Calculated properties

A surface Si atom (bonded to 3 Si, and to Hf of the adsorbate; 0.2 Å above the adsorbate-free surface's top heavy atom) beside the adsorbed product of the step Si-H* + Hf(NEtMe)4 → Si-Hf(NEtMe)3* + HNEtMe on H-terminated Si(111) (one H per top-layer Si atom) (coverage 0.87 per nm²) was studied in r2SCAN ΔSCF on r2SCAN+rVV10 geometries (remark: its lab check passed, but had no case like this; the product may have lower forms), where its BE(Si 2p3/2) relative to E_vac of the surface prior to adsorption (single-line experimental calibration) equals 103.61 eV, its Si 2p3/2 chemical shift referenced to the substrate's own Si 2p3/2 line equals -0.39 eV, its ΔBE_initial(Si 2p3/2) vs. substrate peak equals -0.40 eV and its core-hole screening contribution to the Si 2p3/2 BE shift relative to the substrate signal equals 0.01 eV.
SiH3(NMe2) adsorbed on bare InP(110) (coverage 0.68 per nm², intact) was studied in r2SCAN+rVV10, where its d_min(N_ads-In_surf) equals 2.38 Å, its largest change in Si-N bond length on adsorption equals 0.093 Å, its largest change in C-N bond length on adsorption equals 0.025 Å and its largest change in Si-H bond length on adsorption equals -0.013 Å.
the gas-phase reaction IrBr3 → IrBr2 + Br was studied in PBE0-D3(BJ) (remark: a ground state's spin is unsure), where its r(Ir-Br), leaving ligand, reactant geometry equals 2.311 Å, its overall Wiberg-Mayer bond order between the leaving ligand and the rest of the complex equals 0.98, its reciprocal of the compliance constant of the bond that breaks equals 269 N/m, its Q_Bader(L), L = leaving ligand, reactant geometry equals -0.17 e and its D_e (frozen fragment geometries) equals 240 kJ/mol.
heavily doped Ge (Fd-3m) with B substituting for 1.85% of the host atoms (8.1×10²⁰ cm⁻³) (periodic array of neutral dopants, at the undoped r2SCAN lattice, no spin-orbit coupling, conduction band edge taken at L) was studied in LAK on r2SCAN geometries (remark: not checked against measurements), where its doped-to-undoped band velocity ratio at the Fermi surface, corrected for supercell band folding equals 0.99, its unfolded-band spectral weight at k_F equals 99 %, its B character of the band at the Fermi surface equals 1.4 % and its projected weight of the undoped band on the atom to be replaced, at the Fermi surface equals 1.9 %.
the gas-phase dissociation SiCl2(NEt2) → SiCl(NEt2) + Cl was studied in B2GP-PLYP-D3(BJ)//ωB97X-D3(BJ) (remark: not checked against measurements), where its BDE(0 K) equals 2.68 eV.
The reaction Si-C + CH3OH → Si-OCH3 + H-C of one molecule with one Si-C bond in hydrogenated amorphous silicon carbonitride (a-SiCN:H, 39 at.% H, Si36N22C28H54 cell) (at one 1.96 Å bond picked for a low transition state, with the attacked Si bonded to 1 N and 3 C, and the leaving C to 1 H and 3 Si at angles of 102°, 111° and 121° to the bond) was studied in transition-state theory on r2SCAN+rVV10 (remark: not checked against measurements; the glass is a bond-switching model; no tunnelling or back reaction), where its log10(A/s⁻¹) at 25 °C (ZPE term included in A) equals 12.3, its decadic logarithm of the rate coefficient in s⁻¹ for a molecule in the site neighbouring the bond at 400 °C equals 4.8, its log₁₀ of the pseudo-first-order rate constant per bond in s⁻¹, in equilibrium with gas at 1 bar and 400 °C equals -1.9, its log10(A/s⁻¹) at 400 °C (ZPE term included in A) equals 11.9, its decadic logarithm of the rate coefficient in s⁻¹ for a molecule in the site neighbouring the bond at 900 °C equals 7.7 and its log₁₀ of the pseudo-first-order rate constant per bond in s⁻¹, in equilibrium with gas at 1 bar and 900 °C equals 0.6.
A Zn atom (bonded to 4 O at 1.88 to 2.10 Å) in amorphous Ga-Zn oxide (Ga:Zn = 1:1) (defect-free, quenched sample 1) was studied in HSE06 on r2SCAN geometries (remark: such values missed their lab check; a learned potential made the glass), where its ⁶⁷Zn quadrupole coupling C_Q (eQV_zz/h) equals -24.6 MHz.
Within scalar-relativistic LDA, the Ca–Xe pair (neutral atoms, isolated) (lowest electronic state found, relative to the separate atoms) (remark: not checked against measurements) is found to have a pair interaction energy at an interatomic distance of 3.25 Å of 0.100 eV, a pair interaction energy at an interatomic distance of 3.5 Å of 0.016 eV, a pair interaction energy at an interatomic distance of 3.75 Å of -0.029 eV, a pair interaction energy at an interatomic distance of 4 Å of -0.051 eV and a pair interaction energy at an interatomic distance of 4.4 Å of -0.056 eV.
F/m-HfO2(001), hydroxylated, 7.6 bridging OH nm⁻² (coverage 0.95 per nm²) was studied in HSE06-D3//r2SCAN+rVV10 (remark: not checked against measurements; a bond of the surface opens), where its electronic adsorption energy ΔE_ads, exothermic negative equals -2.32 eV and its adsorption energy referenced to half a gas-phase F2 molecule equals -1.55 eV.
a Ga vacancy near the interface of Al2O3 on GaN(0001) (3.4 Å into the GaN from interface 1, the Ga face, (0001), of GaN against Al2O3, at a site bonded to 4 N) was studied in HSE06 hybrid DFT (remark: one site in one model; a metastable level; not converged with the cell's size; this method missed its lab check), where its thermodynamic charge transition level ε(-2/-3) referenced to the GaN valence band maximum equals 1.60 eV, its energy from the -2/-3 defect transition level up to the GaN CBM equals 1.61 eV, its trap energy E_T − E_V for the -2/-3 transition, with respect to the a-Al2O3 valence band equals 2.00 eV and its (-2/-3) charge transition level below the CBM of amorphous Al2O3 equals 3.44 eV.
ion-pair production in the gas phase (e + AlF2I → AlF2⁺ + I⁻ + e) was studied in ωB97M-V//ωB97X-D3(BJ) (remark: not checked against measurements), where its thermochemical reaction threshold ΔE(0 K) equals 9.11 eV.
aqueous-phase oxidation by peroxyacetic acid of the Si-Si bond in silicon modeled as a SiH2(OH)-Si(SiH3)3 cluster (3 further explicit waters, etchant at 1 mol/L, an alternative to the lowest path found, multistep oxidation) was studied in PBE0-D3(BJ)/SMD//B3LYP-D4 (remark: this method missed its lab check), where its ΔG‡(25 °C, largest rise from reactants or any earlier minimum) equals 65.6 kJ/mol.
The reaction [C4H11O3Si]* + Mo(CO)6 → [C4H11O3Si]Mo(CO)5* + CO at a full inhibitor layer of butyltrihydroxysilane (bound by Si(nBu)(OH)3 + OH* → SiC4H11O3* + H2O; 3.6 per nm²), less one molecule per cell, on amorphous Al2O3 surface bearing 7.2 OH groups per nm² (1.11 nm² cell, gas at 10 Pa) was studied in transition-state theory on r2SCAN+rVV10 (remark: not checked against measurements; one patch of a glass that a learned potential made; the reference layer relaxed to a lower form; the slab has a lower form; with estimated vibrations), where its activation energy for reaction out of the adsorbed state from the Arrhenius equation at 250 °C equals 1.38 eV, its log10 of the first-order pre-exponential factor for reaction of the adsorbed species in s⁻¹ at 250 °C equals 12.6, its log10 of the rate constant from the adsorbed state in s⁻¹ at 250 °C equals -0.7, its base-10 logarithm of the reverse rate coefficient in s⁻¹ at 250 °C equals 7.6 and its log10 of the reactive sticking probability at 250 °C equals -11.3.
cyclo[CH2CH2CH2CH2CH]* on Rh(111) was studied in RPBE//rev-vdW-DF2 (remark: the same calculation in rev-vdW-DF2 missed its lab check; some starts fell apart, so it may be short-lived), where its ΔE_f [CH4(g)/H2(g) reference] equals 5.16 eV.
interstitial fluorine in amorphous indium gallium zinc oxide (In:Ga:Zn = 1:1:2) (mean over sites, Fermi level at the conduction band minimum, against ½F2) was studied in r2SCAN meta-GGA (remark: a learned potential made the glass; not checked against measurements), where its E_f (q = -1) equals -3.19 eV.
the surface reaction CH3CH2OH(ad) → CH2CH2OH(ad) + H(ad) on ethylbenzene-modified Ru(0001) (1.3 molecules nm⁻²) (1.59 nm² cell, PhEt: ethylbenzene) was studied in RPBE//rev-vdW-DF2 (remark: any barrier to entering the layer is left out), where its transition-state energy relative to the gas-phase reactant equals 1.54 eV.
Within rev-vdW-DF2//r2SCAN+rVV10, the reaction O-Hf(NEt2)3* → O-HfH(NEt2)2* + EtN=CHMe (β-hydride elimination; following O-H* + Hf(NEt2)4 → O-Hf(NEt2)3* + HNEt2; the grafted Hf is bonded to one O and one OH of the surface) on low-cristobalite SiO2(101) with 4.9 single silanol groups per square nanometre (1.63 nm² cell) (remark: not checked against measurements; other bonds change too) is found to have a reverse reaction barrier relative to the adsorbed product state of 0.13 eV.
Within r2SCAN meta-GGA, an O atom (bonded to 2 Ga and 1 Zn at 1.82 to 2.11 Å) in amorphous InGaZnO_x (In/Ga/Zn molar ratio 1/3/2) (defect-free, quenched sample 2) (remark: such values missed their lab check; a learned potential made the glass) is found to have an oxygen-17 quadrupolar coupling C_Q of 5.93 MHz and an EFG asymmetry parameter η of 0.48.
the aqueous cleavage of the Ga-As bond of Ga(OH)2(H2O)-AsH2 (a cluster model of GaAs) by acid hydrolysis with H3O⁺ (3 further explicit waters, etchant at 1 mol/L, hydrolysis) was studied in ωB97M-V/SMD//B3LYP-D4 (remark: this method missed its lab check; includes the metal's uptake of water; the metal may hold too few waters), where its E_el(reactant complex) − E_el(separated reactants) equals -92.3 kJ/mol, its electronic energy of the first transition state relative to the separated reactants (H transfer) equals -4.7 kJ/mol, its electronic energy of the intermediate relative to the separated reactants (with the bond whole and no new group other than water on the metal) equals -53.7 kJ/mol, its E_el(TS2, Ga–As cleavage) − E_el(separated reactants) equals -57.0 kJ/mol and its product complex (PC) electronic energy relative to infinitely separated reactants equals -57.3 kJ/mol.
Within RPBE//rev-vdW-DF2, cyclo[CCHCH(O)CHCHCH]* + O* → cyclo[CCCH(O)CHCHCH]* + OH* on Mo(321) (remark: not checked against measurements) is found to have an energy of reaction with all species adsorbed separately of -0.22 eV.
Within r2SCAN ΔSCF, a Hf atom (bonded to 6 O at 2.04 to 2.16 Å; 3.4 Å into the monoclinic HfO2(010) from the electrode's outer plane) in a stack of monoclinic HfO2(010) sandwiched between TiN(001) electrodes with an excess of 3.7 O atoms/nm² (remark: atoms' shifts narrowly missed their lab check; one small model of the interface; a final state screened by an electron from the metal, up to 1 eV under the poorly screened one; the shift's zero is unsure by a few tenths of an eV; the frozen core made Hf's shifts 21% too large in test molecules) is found to have a ΔBE(Hf 4f) vs. the mean in monoclinic HfO2(010) at 3–5.5 Å from the metal of 0.04 eV.
Within r2SCAN on r2SCAN+rVV10 geometries, N in place of O at the 180° domain wall on (010) in polar orthorhombic (Pca21) Hf0.5Zr0.5O2 (with the tetragonal pattern kept and the polar layers in register, cations ordered in planes that alternate along c, at +1% biaxial strain across the polar axis, charge -1, defect at (0.25, 0.75, 0.25) of the non-polar parent's cell, 3-fold O site, one defect per 53 Å² of wall) (remark: not checked against measurements; uncorrected for its images' field, which can attract the wall) is found to have a magnitude of ΔE between the domains on either side of the wall of 0.013 eV.
Within RPBE//rev-vdW-DF2, SiBrN(CH3)2_ads → SiN(CH3)2_ads + Br_ads on silicon-terminated tetragonal MoSi2(112) is found to have an E_a from the adsorbed reactant of 0.25 eV.
heavily doped Ge (Fd-3m) with P substituting for 0.781% of the host atoms (3.4×10²⁰ cm⁻³) (periodic array of neutral dopants, at the undoped r2SCAN lattice, conduction band edge taken at L) was studied in r2SCAN meta-GGA (remark: the same calculation in HSE06 missed its lab check), where its relative SOC correction to m_opt for the undoped host with rigid bands at the same electron concentration n equals 0.0 %.